wurtzite GaN (P63mc), interstitial N next to interstitial N, charge +1, spin 1/2, about C1 symmetry, nucleus: Ga with 4 N at 1.91 to 1.95 Å, 2.73 Å from the atom with the most spin by HSE06 => ⁶⁹Ga quadrupolar coupling constant C$_{Q}$ 14.4 MHz, asymmetry parameter η 0.64, net spin within the atom's Voronoi cell 0.013 electrons, PAW-sphere s spin population of the atom 0.004 electrons, p contribution to the site's PAW-sphere spin magnetisation 0.009 electrons, N$_{d}$↑ − N$_{d}$↓ in the atom's PAW sphere 0.001 electrons
monoclinic IGZO (InGaZnO$_{4}$) (P2/m), In-site vacancy paired with a H interstitial defect, Ga and Zn ordered in rows, charge -1, spin 1/2, on the In site with 6 O at a mean 2.19 Å, about Cs symmetry, nucleus: Ga with 5 O at 1.87 to 2.20 Å, 4.63 Å from the atom with the most spin, mean of 2 alike by HSE06 => ⁶⁹Ga quadrupolar coupling constant C$_{Q}$ -8.00 MHz, asymmetry parameter η 0.47, net spin within the atom's Voronoi cell 0.000 electrons
beta-gallium oxide, N interstitial defect, charge +1, spin 1, about Cs symmetry, nucleus: Ga with 4 O at 1.83 to 1.86 Å, 3.08 Å from the atom with the most spin by HSE06 (remark: the sign means little, as η is near 1) => ⁶⁹Ga quadrupolar coupling constant C$_{Q}$ -15.9 MHz, asymmetry parameter η 0.97